First-principles data

With r²SCAN+rVV10, we obtain for ordered Mg0.5Zn0.5As (Pca21, orthorhombic) an energy above the lowest-energy combination of other phases of 77 meV/atom. With HSE06, we obtain for Ge3AsP3 (Pnma) an energy above the lowest-energy combination of other phases of 4 meV/atom. With r²SCAN+U, we obtain for AlBe3CuO5 (R3m, rhombohedral) an energy above the lowest-energy combination of other phases of 7 meV/atom. With r2SCAN, we obtain for AlBe16Pd4Li3 (R3m, rhombohedral) an energy above the lowest-energy combination of other phases of 41 meV/atom and a cohesive energy per atom of 3.86 eV per atom. Calculations on Sn2Al7GeSiSb7 (P3m1, trigonal) with r²SCAN+rVV10 yield an energy above the lowest-energy combination of other phases of 29 meV/atom and a cohesive energy per atom of 3.58 eV per atom. With r2SCAN, we obtain for BeCo3Si4 (R3m, rhombohedral) an energy above the lowest-energy combination of other phases of 43 meV/atom and a density of states at the Fermi level of 0.46 per eV per atom. Calculations on Be2Mn2Al3Rh5Se16 (P2/m) with r2SCAN yield an energy above the lowest-energy combination of other phases of 77 meV/atom, a cohesive energy per atom of 4.00 eV per atom and a density of states at the Fermi level of 0.12 per eV per atom. Calculations on W3Tc (Fm-3m) with r2SCAN (remark: with spin-orbit coupling) yield an energy above the lowest-energy combination of other phases of 62 meV/atom. Calculations on CuBiO2 (P21/m, monoclinic) with r2SCAN (remark: with spin-orbit coupling) yield an energy above the lowest-energy combination of other phases of 53 meV/atom. Calculations on BePt8Ir8Si7 (F-43m, cubic) with r2SCAN (remark: with spin-orbit coupling) yield an energy above the lowest-energy combination of other phases of 42 meV/atom. Calculations on Li12Mg3Si4 (I-43d) with r2SCAN yield an energy above the lowest-energy combination of other phases of 18 meV/atom and a density of states at the Fermi level of 0.08 per eV per atom. Calculations on InLuCa2Te4 (Cmmm, orthorhombic) with r2SCAN (remark: with spin-orbit coupling) yield an energy above the lowest-energy combination of other phases of 31 meV/atom. With r²SCAN+rVV10, we obtain for ordered Zr0.75Ti0.25O2 (P21/c, monoclinic) an energy above the lowest-energy combination of other phases of 35 meV/atom. With r²SCAN+rVV10, we obtain for PdCa3O4 (Cmce, orthorhombic) an energy above the lowest-energy combination of other phases of 62 meV/atom. With HSE06, we obtain for Ga2ScO4 (C2/m, monoclinic) an energy above the lowest-energy combination of other phases of 4 meV/atom. With r2SCAN, we obtain for Sn4PbZnNa2 (Cc, monoclinic) an energy above the lowest-energy combination of other phases of 20 meV/atom.